## SrLaPt2As2 [P-3m1]
r²SCAN results
formation enthalpy: -1.34 eV/atom

## Pd8Cu3 [C2/m]
GGA-PBEsol results
unit-cell edge length a: 8.566 Å
b: 3.777 Å
c-axis lattice parameter: 9.694 Å

## ScAgSnS3 [Cmcm], (010) face, 6.8 Å film
GGA-PBEsol results
EA: 3.67 eV

## MnGeTe3 [R-3], two-dimensional (2D) nanosheet, 2 layers
rVV10 results
remark: doubtful: this method may have relaxed the cell to another structure than the given one
vacuum work function: 4.63 eV

## Fe15GaAl4 [P4/mmm]
BEEF-vdW results
near-Fermi-level density of states (DOS, window half-width ≈ 0.4 eV): 0.628 states/eV per atom
spin polarization near the Fermi level: -40.33 %
largest atomic spin magnetic moment: 2.369 Bohr magnetons

## Y2Pd2Al [P4/mbm]
GGA-PBEsol results
formation enthalpy: -0.82 eV/atom

## RuPt4Pd [P4/mmm], (110) face, 7.7 Å film
rev-vdW-DF2 results
vacuum work function: 5.71 eV

## CaPt6B2 [P6/mmm]
SG4 results
remark: doubtful: it includes the strain energy of another functional's geometry
formation enthalpy: -0.51 eV/atom